Cd3S2Se [Immm], neutral cadmium vacancy defect (site 2 of 2), 30-atom supercell, referenced to the pure elements; vdW-DF2 (remark: doubtful: it includes the strain energy of another functional's geometry); defect formation enthalpy ΔHf: 1.83 eV